When ZnPbTe₂ [R3m] (-1% isotropic strain within the (0001) plane) is calculated with LDA, the average volume per atom is 33 Å³ per atom.
When In₅Ta₄Zn [P4/mmm] (in the ZnZr₄In₅ lattice) is calculated with r2SCAN, the N(E) within ~0.2 eV of E_F is 0.747 states/eV per atom.